Computed values

formula & system & theory & remark & shortest Si–N bond [angstrom] & maximum Si–N bond length [angstrom] & Si(surface)-C(adsorbate) bond distance [angstrom] \\
\hline
clean (0001) surface of β-Si3N4 & surface Si atom (bonded to 3 N, and to C of the adsorbate; 0.2 Å below the adsorbate-free surface's top heavy atom) beside intact adsorbed GaEt3, θ = 0.67 nm⁻² & r²SCAN+rVV10 & the surface is metastable, as it has a lower form; partly dissociated, with a bond stretched by over 18%; at best metastable, as a reacted form is lower & 1.63 & 1.83 & 1.89 \\